{"compound": "Sc2Pt2BiSb", "space_group": "P-4m2", "method": "LDA", "energy of mixing ΔE_mix (reference states: ScPtSb and ScPtBi, both in space group F-43m) [meV atom⁻¹]": 1.619}